Calculated properties

PBEsol + transition-state theory with r2SCAN vibrations gives Al₂Sc [Fd3̄m] (0.2 at.% Sc-rich) (remark: the same calculation in r2SCAN missed its lab check on diffusion in compounds; a lower path may exist) an activation energy for net-transport (not tracer) diffusion of Sc at 300 °C of 1.54 eV, a log10 of the mass-transport (non-tracer) diffusion coefficient of Sc in cm²/s at 100 °C of -25.3, a log10 of the mass-transport (non-tracer) diffusion coefficient of Sc in cm²/s at 300 °C of -18.0 and a log10 of the mass-transport (non-tracer) diffusion coefficient of Sc in cm²/s at 400 °C of -16.0. PBEsol + transition-state theory with r2SCAN vibrations gives ScAl [Pm3̄m] (stoichiometric compound) (remark: the same calculation in r2SCAN missed its lab check on diffusion in compounds; a lower path may exist) an activation energy for net-transport (not tracer) diffusion of Sc at 300 °C of 2.37 eV, a log10 of the mass-transport (non-tracer) diffusion coefficient of Sc in cm²/s at 100 °C of -33.6, a log10 of the mass-transport (non-tracer) diffusion coefficient of Sc in cm²/s at 300 °C of -22.3 and a log10 of the mass-transport (non-tracer) diffusion coefficient of Sc in cm²/s at 400 °C of -19.2.